Calculated properties

crystal & space group & system & method & remark & result \\
\hline
SnBiTe3 & R-3 & - & r²SCAN+D3(BJ) & doubtful: it includes the strain energy of another functional's geometry & formation energy from the elements -0.2 eV/atom \\
cubic YSb & Pm-3m & on the lattice of LaSb & AM05+SOC & doubtful & mean Fermi velocity ⟨v_F⟩ 3.231 10⁵ m/s \\